{"formula": "amorphous 1:1:4 indium-gallium-zinc oxide", "case": "O atom (bonded to 4 Zn at 1.92 to 2.06 Å), sample 3, generated by quenching, no defect introduced", "xc": "r2SCAN", "remark": "such values missed their lab check; a learned potential made the glass; the sign means little, as η is near 1", "quadrupole coupling C_Q of ¹⁷O [MHz]": 2.57, "field-gradient asymmetry η": 0.98}
{"formula": "amorphous 4:1:1 indium-gallium-zinc oxide", "case": "O atom (bonded to 3 In and 1 Zn at 2.01 to 2.44 Å), sample 4, generated by quenching, no defect introduced", "xc": "r2SCAN", "remark": "such values missed their lab check; a learned potential made the glass", "quadrupole coupling C_Q of ¹⁷O [MHz]": 3.93, "field-gradient asymmetry η": 0.51}